DFT results

compound & symmetry & method & result \\
\hline
Hf4 Mg1 N5 & I4/m & MACE-MPA-0 (machine-learned potential) & elastic constant C$_{44}$ 130.3 GPa; ν (Hill average) 0.261; polycrystalline longitudinal sound velocity 5.959 km/s; polycrystalline transverse sound velocity 3.388 km/s; Θ$_D$ (elastic) 498.9 K \\
Al1 Ga7 Se7 Te1 & P3m1 & MACE-MPA-0+D3(BJ) (machine-learned potential) & elastic constant C$_{44}$ 13.88 GPa; ν (Hill average) 0.262 \\